At the r²SCAN level, monoclinic Li2Sc2ZrSe6 [C2/m] shows a computed least direct gap of 1.84 eV. At the HSE06 level, cubic magnesium fluorosilicate (MgSiF6) [Fm-3m] shows a computed least direct gap of 10.02 eV and a computed band gap with spin-orbit coupling of 10.01 eV. At the HSE06 level, rhombohedral K3Dy3US8 [R-3m] (remark: 4f levels left out) shows a computed least direct gap of 2.74 eV. According to HSE06, monoclinic Rb2MgPu2S6 [C2/m] has a computed least direct gap of 1.83 eV. According to HSE06, orthorhombic BaSr2MoN4 [Pmn21] has a computed least direct gap of 3.21 eV and a computed band gap with spin-orbit coupling of 3.17 eV. According to HSE06, monoclinic RbBiO2 [C2/c] has a computed least direct gap of 3.06 eV, a computed band gap with spin-orbit coupling of 2.99 eV and a computed least direct gap with spin-orbit coupling of 2.99 eV. According to r2SCAN+rVV10, Rb2CuGeCl5 [Cmc21] has a computed least direct gap of 1.58 eV. At the HSE06 level, Li4Al3Ge3O12Cl [P-43n] shows a computed least direct gap of 5.93 eV and a computed band gap with spin-orbit coupling of 5.89 eV. At the HSE06 level, Zn3ScAlO6 [R3m] shows a computed least direct gap of 3.90 eV and a computed band gap with spin-orbit coupling of 3.88 eV. At the r²SCAN level, Ba2LaInO5 [Cmc21] shows a computed least direct gap of 3.09 eV. According to HSE06, tetragonal tetrasulfur dinitride (S4N2) [P42nm] has a computed least direct gap of 2.28 eV and a computed band gap with spin-orbit coupling of 2.12 eV. At the r²SCAN level, Yb4Al6PoO12 [I-43m] shows a computed least direct gap of 0.21 eV and a computed band gap with spin-orbit coupling of 0.09 eV. At the r2SCAN+U level, V3(PO4)2 [P21/c] shows a computed least direct gap of 2.91 eV. According to HSE06, LuZrF7 [P21] has a computed least direct gap of 8.40 eV, a computed band gap with spin-orbit coupling of 8.36 eV and a computed least direct gap with spin-orbit coupling of 8.37 eV. At the HSE06 level, C12H14Cl2N2O2 [C2/c] shows a computed least direct gap of 5.19 eV and a computed band gap with spin-orbit coupling of 5.05 eV. According to HSE06, Na2BiInSe4 [P2/m] has a computed least direct gap of 1.99 eV, a computed band gap with spin-orbit coupling of 1.24 eV and a computed least direct gap with spin-orbit coupling of 1.87 eV. According to HSE06, LaAlH6 [R-3m] has a computed least direct gap of 4.03 eV and a computed band gap with spin-orbit coupling of 3.36 eV. At the HSE06 level, trigonal K3Li2NbF9 [P-3m1] shows a computed least direct gap of 2.34 eV. At the HSE06 level, trigonal PbCeWO6 [P-31c] shows a computed least direct gap of 2.73 eV, a computed band gap with spin-orbit coupling of 2.53 eV and a computed least direct gap with spin-orbit coupling of 2.59 eV. According to HSE06, beta-aluminum titanate has a computed least direct gap of 5.01 eV and a computed band gap with spin-orbit coupling of 4.75 eV. According to HSE06, rhombohedral Ni3Cr2Ti(PO4)6 [R3] has a computed least direct gap of 0.07 eV. According to HSE06, rhombohedral Na2PbVBr6 [R3] has a computed least direct gap of 3.51 eV and a computed band gap with spin-orbit coupling of 2.93 eV. According to HSE06, KCaTaS4 [P21/m] has a computed least direct gap of 3.36 eV, a computed band gap with spin-orbit coupling of 3.31 eV and a computed least direct gap with spin-orbit coupling of 3.36 eV. According to HSE06, monoclinic KTlOs2O8 [C2/m] has a computed least direct gap of 1.77 eV.